Computed values

r2SCAN+rVV10 run on Fm-3m Ni(111) on R-3m GeSb2Te4(0001) (remark: this method failed a lab check: work of separation) finished: W_sep = 1.53 J m-2
r2SCAN+rVV10 run on trigonal boron oxide (01-11) covered by tetragonal molybdenum disilicide (001) (remark: this method failed a lab check: work of separation) finished: W_sep = 0.70 J m-2
r2SCAN+rVV10 with HSE06 band edges run on hexagonal pentatitanium trisilicide (0001)/cubic ceria(111) interface (remark: this method failed a lab check: a barrier's change between two metals on one substrate) finished: n-type SBH = 0.70 eV, p-type SBH = 2.77 eV
r2SCAN meta-GGA run on Sn substituting for Si at the CoSi2(001)/Si(001) interface with a half monolayer of Co, 1.69×10¹⁴ cm⁻² (remark: an idealized interface; this method failed its lab check) finished: ΔφBn, doped minus clean interface = -0.04 eV
r2SCAN+rVV10 run on Fm-3m Au(111) on P63mc AlN(10-10) finished: shortest distance across the interface = 2.17 Å, interfacial dipole energy = 0.79 eV
r2SCAN+rVV10 run on layered lithium niobite (0001) covered by cubic YMg(100) finished: shortest distance across the interface = 2.32 Å, interfacial dipole energy = 2.84 eV
r2SCAN+rVV10 run on indium monoselenide (0001) (P6_3/mmc) covered by fcc platinum(111) (remark: this method failed a lab check: work of separation) finished: W_sep = 0.84 J m-2
r2SCAN+rVV10 with HSE06 band edges run on rhombohedral zinc hexafluorostannate (01-12)/trigonal germanium dioxide (10-10) heterostructure finished: valence band offset ΔEv (positive if lower in the substrate) = -0.86 eV, conduction band offset ΔEc (positive if lower in the substrate) = 0.03 eV
r2SCAN with HSE06 band edges run on Zr2Ga on Si(001) (remark: this method failed its lab check) finished: n-type SBH = 0.42 eV, p-type SBH = 0.70 eV
r2SCAN+rVV10 run on cubic germanium telluride (111) covered by hexagonal zirconium(0001) finished: shortest distance across the interface = 2.79 Å, interfacial dipole energy = 0.04 eV
r2SCAN+rVV10 run on tetragonal copper indium diselenide (101) covered by tetragonal cadmium silicon arsenide (101) finished: W_sep = 0.74 J m-2, minimum film–substrate interatomic distance = 2.58 Å, dipole at the interface = -0.10 eV
r2SCAN+rVV10 run on cubic nickel monoaluminide (110) covered by perovskite yttrium scandate (001) (remark: this method missed its lab check) finished: bulk static dielectric constant of the film material along the film normal = 23.9, surface-normal component of the film material's bulk electronic dielectric tensor = 4.44
r2SCAN+rVV10 run on Pm-3n W(100) on Fm-3m CdO(100) (remark: this method failed a lab check: work of separation) finished: W_sep = 3.09 J m-2
r2SCAN+rVV10 run on I-42d ZnSnAs2(110) on F-43m CdS(110) finished: W_sep = 1.30 J m-2, minimum film–substrate interatomic distance = 2.35 Å, dipole at the interface = -0.13 eV
r2SCAN meta-GGA run on InGaP2(001) with a Pt5Ga3 overlayer finished: interfacial energy γ = 0.41 J m-2
r2SCAN with HSE06 band edges run on germanium(100) with an ytterbium overlayer finished: n-type SBH = 0.26 eV, p-type SBH = 0.39 eV
r2SCAN meta-GGA run on Sc in place of Ni at the interface of NiSi(101) on Si(111), 1.95×10¹⁴ per cm² (remark: another sort of site lies lower; a lone dopant may differ; an idealized interface; this method failed its lab check) finished: segregation energy from bulk NiSi = -2.02 eV, ΔφBn, doped minus clean interface = -0.13 eV
r2SCAN+rVV10 with HSE06 band edges run on I41md NbAs(001) on F-43m InP(110) (remark: this method failed a lab check: a barrier's change between two metals on one substrate) finished: n-type SBH = 0.58 eV, p-type SBH = 0.80 eV
r2SCAN+rVV10 run on vanadium monoboride (111)–cobalt(0001) interface finished: interface distance d_int = 1.60 Å
r2SCAN+rVV10 run on C2/m ZnV2O6(10-1) on P21/c La2SiO5(010) finished: W_sep = 0.88 J m-2, shortest distance across the interface = 1.85 Å, interfacial dipole energy = 0.60 eV
HSE06 + SOC run on SiGe (Ge fraction 0.25)/silicon interface, pseudomorphic on Si(110) finished: conduction band offset ΔEc (positive if lower in the first layer) = -0.060 eV, valence band offset ΔEv (positive if lower in the second layer) = 0.276 eV, calculated energy gap of the first layer = 0.907 eV, calculated energy gap of the second layer = 1.123 eV [measured: the interface of Si with Si0.75Ge0.25: conduction band offset = 20 meV (Si0.75Ge0.25's edge is the higher, film, SiGe compressively strained on unstrained Si, type II, heavily doped, uncertainty at least 60 meV, X-ray photoelectron spectroscopy); the interface of Si0.75Ge0.25 with Si: valence band offset = 0.13 eV (Si0.75Ge0.25's edge is the higher)]
r2SCAN+rVV10 run on Fm-3m ZrO2(111), distorted by relaxation, on Fm-3m Ir(111) (remark: this method missed its lab check) finished: bulk static dielectric constant of the film material along the film normal = 37.8, surface-normal component of the film material's bulk electronic dielectric tensor = 5.33
r2SCAN meta-GGA run on 6H-SiC(000-1) with a HfPd3 overlayer finished: interfacial energy γ = 1.54 J m-2
r2SCAN+rVV10 run on tetragonal titanium aluminide (110) covered by cubic strontium fluoride (110) (remark: this method missed its lab check) finished: bulk static dielectric constant of the film material along the film normal = 6.49, surface-normal component of the film material's bulk electronic dielectric tensor = 2.18
HSE06 + SOC run on germanium/AlAsP (P fraction 0.5) interface, pseudomorphic on Ge(110) finished: valence band offset ΔEv (positive if lower in the second layer) = 1.430 eV, calculated energy gap of the first layer = 0.716 eV, calculated energy gap of the second layer = 2.000 eV
r2SCAN+rVV10 run on F-43m InSb(110) on Pnma GdScO3(001) finished: W_sep = 0.81 J m-2, shortest distance across the interface = 2.11 Å, interfacial dipole energy = 0.81 eV
r2SCAN+rVV10 run on monolayer tungsten diselenide covered by orthorhombic strontium zirconate (001) (remark: this method missed its lab check) finished: bulk static dielectric constant of the film material along the film normal = 31.2, surface-normal component of the film material's bulk electronic dielectric tensor = 4.29
HSE06 + SOC run on In0.125Al0.75Ga0.125N/AlGaN (Al fraction 0.125) interface, pseudomorphic on GaN(0001) (remark: this method failed a lab check: barrier for holes) finished: valence band offset ΔEv (positive if lower in the second layer) = -0.280 eV
r2SCAN with hybrid band edges run on amorphous B0.9Si0.1O1.55 on GaN (remark: a learned potential made the glass; this method failed a lab check: barrier for electrons) finished: conduction band offset (CBO, the insulator relative to the semiconductor) = 4.462 eV
r2SCAN+rVV10 run on orthorhombic Ba2ZnSb2(010) covered by fcc palladium(111) (remark: this method failed a lab check: work of separation) finished: W_sep = 2.05 J m-2
HSE06 + SOC run on Al0.8125Ga0.1875As/ZnS0.1875Se0.6875Te0.125 on Ge(110) finished: valence band offset ΔEv (positive if lower in the second layer) = 0.436 eV, calculated energy gap of the first layer = 1.959 eV, calculated energy gap of the second layer = 2.139 eV
r2SCAN+rVV10 run on cubic calcium telluride (100) covered by MAX-phase Zr2InN(0001) (remark: this method failed a lab check: work of separation) finished: W_sep = 1.38 J m-2